Computed values

compound & symmetry & method & result \\
\hline
C₁₄H₆Dy₂K₂O₁₈ & P1̄ & r2SCAN+rVV10 & elastic constant C45 -1.3 GPa; elastic constant C46 6.5 GPa; elastic constant C56 3.1 GPa \\
Ba2ScSnO6 & Fm-3m & r2SCAN & electronic density of states at the Fermi level N(EF) 0.53 per eV per atom \\
CoGa₂ & Fddd & r2SCAN & absorptive part of the interband relative permittivity at 0.5 eV 72; absorptive part of the interband relative permittivity at 0.75 eV 38; absorptive part of the interband relative permittivity at 1 eV 21; absorptive part of the interband relative permittivity at 1.25 eV 19; absorptive part of the interband relative permittivity at 1.5 eV 15; absorptive part of the interband relative permittivity at 2 eV 11 \\
hafnium digermanide & P6₂22 & r2SCAN & reflectivity at 450 nm 62 %; reflectivity at 550 nm 60 %; reflectivity at 633 nm 61 %; reflectivity at 650 nm 60 % \\